HISS run on O vacancy with added F near the interface of Al-doped HfO2/SiO2 on Si(001), 0.5 Å into the amorphous SiO2 from interface 2, the first interface of SiO2 with HfO2 (remark: one site in one model; one charge is only metastable; includes a wider rearrangement of the stack; the same calculation in HSE06 missed its lab check) finished: energy of the +1/0 charge transition level above the valence-band maximum of silicon = 2.35 eV
hybrid DFT (HSE06) run on Se_Si + H near the SiO2/Si(001) interface, at a depth of 3.7 Å in the Si from interface 1 (remark: one site in one model; one charge is only metastable; this method missed its lab check) finished: energy of the +1/0 charge transition level above the valence-band maximum of silicon = 1.19 eV, energy of the 0/-1 charge transition level above the valence-band maximum of silicon = 1.34 eV
hybrid DFT (HSE06) run on near-interfacial V_Si center in a Si3N4-on-Si(001) stack, 9.3 Å into the Si from interface 1, at a site bonded to 4 Si (remark: one site in one model; one charge is only metastable; this method missed its lab check) finished: energy of the +2/+1 charge transition level above the valence-band maximum of silicon = -0.12 eV, E_CBM(Si) − ε(+2/+1) = 1.25 eV, +2/+1 trap level above the valence band edge of amorphous Si3N4 = 1.45 eV, trap depth below the conduction band of amorphous Si3N4, +2/+1 transition = 2.99 eV
hybrid DFT (HSE06) run on interstitial H near the Si(001)/HfO2 interface, 0.1 Å into the amorphous HfO2 from interface 2, the lower (001) face of Si against HfO2, bonded to 2 Si at charge +1, bonded to 1 Si at charge -1 (remark: one site in one model; this method missed its lab check) finished: energy of the +1/-1 charge transition level above the valence-band maximum of silicon = 0.43 eV, E_CBM(Si) − ε(+1/-1) = 0.70 eV, +1/-1 trap level above the valence band edge of amorphous HfO2 = 3.30 eV, trap depth below the conduction band of amorphous HfO2, +1/-1 transition = 2.26 eV